First-principles data

At the r²SCAN level, TiSn$_3$O$_8$ (Immm) (remark: doubtful: two programs disagree under PBEsol) shows a static k value of 19.9.

At the HSE06 level, CaMgSn$_2$O$_6$ (Imm2) (remark: doubtful: it includes the strain energy of another functional's geometry) shows a mixing enthalpy with respect to Imma CaSnO$_3$ and Imma MgSnO$_3$ of 15.48 meV/atom.

According to PBEsol, Sr$_2$Ca$_2$AsS$_2$Cl (Imm2) (remark: doubtful) has a one-third of the trace of the high-frequency dielectric tensor of 5.965 and a long-wavelength refractive index n$_∞$ averaged over polarisation directions of 2.442.

According to r²SCAN+D3(BJ), F (elemental fluorine) (R-3m) (at a pressure of 6 GPa) (remark: doubtful) has a relative volume variation of -25.41 %.

According to MS0, B2NSb (R3m) has an average DOS within approximately ±0.2 eV of the Fermi level of 0.128 states/eV per atom.

According to r²SCAN+rVV10, RuCo4Al5 (P4/mmm) has an atomic volume of 11.6 Å³ per atom.

At the optB88-vdW level, Sc$_6$CoNi$_3$Zn$_2$ (I4mm) (+1.6% isotropic strain within the (001) plane) shows an average DOS within approximately ±0.4 eV of the Fermi level of 0.730 states/eV per atom.

At the PBEsol level, ScNbSe$_4$ (C2/m) shows an atomic volume of 26.7 Å³ per atom.